crystal, symmetry, system, functional, remark, result
hexagonal As7Ni12Y2, "P-6, #174", at the r2SCAN equilibrium geometry, r2SCAN, -, "a-axis ρ₀λ figure of merit in the constant-mean-free-path approximation 49.1 ×10⁻¹⁶ Ω m²; resistivity–mean free path product for transport along c, constant-λ approximation 14.4 ×10⁻¹⁶ Ω m²; resistivity-mean free path product ρλ in the constant-λ approximation (from the orientationally averaged conductivity) 27.2 ×10⁻¹⁶ Ω m²"
monoclinic BaIr2Si2, "P2_1/c, #14", "r2SCAN-relaxed structure, b < c < a", PBEsol, -, resistivity-mean free path product ρλ in the constant-λ approximation (from the orientationally averaged conductivity) 34.3 ×10⁻¹⁶ Ω m²
Al2NiSc, Cmcm, -, RPBE, not checked against measurements, "a-axis ρ₀λ figure of merit in the constant-mean-free-path approximation 11.9 ×10⁻¹⁶ Ω m²; ρ₀λ product along b (constant mean free path approximation) 17.0 ×10⁻¹⁶ Ω m²; resistivity–mean free path product for transport along c, constant-λ approximation 24.4 ×10⁻¹⁶ Ω m²; directionally averaged resistivity–mean free path product, constant-λ approximation 16.3 ×10⁻¹⁶ Ω m²"
costibite CoSbS, Pmn21, "r2SCAN structure, axes a < b < c", r2SCAN, "its Fermi surface is small, so slight doping could change this greatly; it has a gap, or nearly one, in some functional, so may be no metal", "a-axis ρ₀λ figure of merit in the constant-mean-free-path approximation 426 ×10⁻¹⁶ Ω m²; ρ₀λ product along b (constant mean free path approximation) 671 ×10⁻¹⁶ Ω m²; resistivity–mean free path product for transport along c, constant-λ approximation 562 ×10⁻¹⁶ Ω m²; resistivity-mean free path product ρλ in the constant-λ approximation (from the orientationally averaged conductivity) 534 ×10⁻¹⁶ Ω m²"
orthorhombic diruthenium phosphide, "Pnma, #62", "relaxed using the r2SCAN functional, b the shortest axis and c the longest", r2SCAN, -, "a-axis ρ₀λ figure of merit in the constant-mean-free-path approximation 18.1 ×10⁻¹⁶ Ω m²; ρ₀λ product along b (constant mean free path approximation) 22.6 ×10⁻¹⁶ Ω m²; resistivity–mean free path product for transport along c, constant-λ approximation 22.7 ×10⁻¹⁶ Ω m²; resistivity-mean free path product ρλ in the constant-λ approximation (from the orientationally averaged conductivity) 20.9 ×10⁻¹⁶ Ω m²"
monoclinic Al8Mo3, "C2/m, #12", "relaxed using the r2SCAN functional, b the shortest axis and c the longest", PBEsol, "its Fermi surface is small, so slight doping could change this greatly; it has a gap, or nearly one, in some functional, so may be no metal", resistivity-mean free path product ρλ in the constant-λ approximation (from the orientationally averaged conductivity) 417 ×10⁻¹⁶ Ω m²
tetragonal BaNi2P2, "I4/mmm, #139", at the r2SCAN equilibrium geometry, PBEsol, -, "a-axis ρ₀λ figure of merit in the constant-mean-free-path approximation 8.08 ×10⁻¹⁶ Ω m²; resistivity–mean free path product for transport along c, constant-λ approximation 21.5 ×10⁻¹⁶ Ω m²; resistivity-mean free path product ρλ in the constant-λ approximation (from the orientationally averaged conductivity) 10.2 ×10⁻¹⁶ Ω m²"
Zr5Sn3N, P63/mcm, r2SCAN structure, r2SCAN, -, "a-axis ρ₀λ figure of merit in the constant-mean-free-path approximation 32.3 ×10⁻¹⁶ Ω m²; resistivity–mean free path product for transport along c, constant-λ approximation 18.1 ×10⁻¹⁶ Ω m²; resistivity-mean free path product ρλ in the constant-λ approximation (from the orientationally averaged conductivity) 25.6 ×10⁻¹⁶ Ω m²"
cubic titanium carbide, -, at the r2SCAN equilibrium geometry, LAK, -, ρλ at constant λ 23.0 ×10⁻¹⁶ Ω m²
cubic Ga4Pt13Y6, "Im-3m, #229", at the r2SCAN equilibrium geometry, r2SCAN + SOC, -, ρλ at constant λ 35.3 ×10⁻¹⁶ Ω m²
cubic InLi2Pt, "F-43m, #216", at the r2SCAN equilibrium geometry, r2SCAN + SOC, -, ρλ at constant λ 9.71 ×10⁻¹⁶ Ω m²
orthorhombic Al2BaSi2, "Pnma, #62", "relaxed using the r2SCAN functional, b the shortest axis and c the longest", PBEsol, -, "a-axis ρ₀λ figure of merit in the constant-mean-free-path approximation 119 ×10⁻¹⁶ Ω m²; ρ₀λ product along b (constant mean free path approximation) 63.9 ×10⁻¹⁶ Ω m²; resistivity–mean free path product for transport along c, constant-λ approximation 206 ×10⁻¹⁶ Ω m²; resistivity-mean free path product ρλ in the constant-λ approximation (from the orientationally averaged conductivity) 104 ×10⁻¹⁶ Ω m²"
monoclinic Al9Co2, "P2_1/c, #14", r2SCAN-optimized geometry with lattice parameters a < b < c, LAK, -, resistivity-mean free path product ρλ in the constant-λ approximation (from the orientationally averaged conductivity) 27.4 ×10⁻¹⁶ Ω m²
alpha-diniobium carbide, "Pnma, #62", "r2SCAN-relaxed structure, b < c < a", r2SCAN + SOC, -, "a-axis ρ₀λ figure of merit in the constant-mean-free-path approximation 46.4 ×10⁻¹⁶ Ω m²; ρ₀λ product along b (constant mean free path approximation) 47.0 ×10⁻¹⁶ Ω m²; resistivity–mean free path product for transport along c, constant-λ approximation 32.8 ×10⁻¹⁶ Ω m²; resistivity-mean free path product ρλ in the constant-λ approximation (from the orientationally averaged conductivity) 40.9 ×10⁻¹⁶ Ω m²"
hexagonal Al2Pt3Sr, "P6/mmm, #191", -, RPBE, not checked against measurements; the lattice has imaginary phonons at 295 K in one or more functionals, "a-axis ρ₀λ figure of merit in the constant-mean-free-path approximation 36.6 ×10⁻¹⁶ Ω m²; resistivity–mean free path product for transport along c, constant-λ approximation 7.64 ×10⁻¹⁶ Ω m²; directionally averaged resistivity–mean free path product, constant-λ approximation 16.2 ×10⁻¹⁶ Ω m²"
orthorhombic Ga2NiY, "Cmcm, #63", r2SCAN-optimized geometry with lattice parameters a < c < b, r2SCAN, -, "a-axis ρ₀λ figure of merit in the constant-mean-free-path approximation 11.9 ×10⁻¹⁶ Ω m²; ρ₀λ product along b (constant mean free path approximation) 21.6 ×10⁻¹⁶ Ω m²; resistivity–mean free path product for transport along c, constant-λ approximation 25.4 ×10⁻¹⁶ Ω m²; resistivity-mean free path product ρλ in the constant-λ approximation (from the orientationally averaged conductivity) 17.7 ×10⁻¹⁶ Ω m²"
tetragonal B2CIr2La, "I4/mmm, #139", at the r2SCAN equilibrium geometry, PBEsol, -, "a-axis ρ₀λ figure of merit in the constant-mean-free-path approximation 11.4 ×10⁻¹⁶ Ω m²; resistivity–mean free path product for transport along c, constant-λ approximation 16.3 ×10⁻¹⁶ Ω m²; resistivity-mean free path product ρλ in the constant-λ approximation (from the orientationally averaged conductivity) 12.7 ×10⁻¹⁶ Ω m²"
CaF2-type platinum dialuminide, -, -, TASK, not checked against measurements, ρλ at constant λ 8.22 ×10⁻¹⁶ Ω m²
CsCl-type TlY, "Pm-3m, #221", at the r2SCAN equilibrium geometry, LAK, -, ρλ at constant λ 20.2 ×10⁻¹⁶ Ω m²
TiFe, Pm-3m, r2SCAN structure, HSE06, -, ρλ at constant λ 27.7 ×10⁻¹⁶ Ω m²
L12 NbRu3, -, -, PBEsol, not checked against measurements, ρλ at constant λ 4.78 ×10⁻¹⁶ Ω m²
rock-salt YS, Fm-3m, r2SCAN structure, LAK, -, ρλ at constant λ 10.0 ×10⁻¹⁶ Ω m²
LuCu5, F-43m, r2SCAN structure, PBEsol, -, ρλ at constant λ 14.4 ×10⁻¹⁶ Ω m²
hexagonal GaYZn, "P6_3/mmc, #194", at the r2SCAN equilibrium geometry, LAK, -, "a-axis ρ₀λ figure of merit in the constant-mean-free-path approximation 17.9 ×10⁻¹⁶ Ω m²; resistivity–mean free path product for transport along c, constant-λ approximation 27.7 ×10⁻¹⁶ Ω m²; resistivity-mean free path product ρλ in the constant-λ approximation (from the orientationally averaged conductivity) 20.3 ×10⁻¹⁶ Ω m²"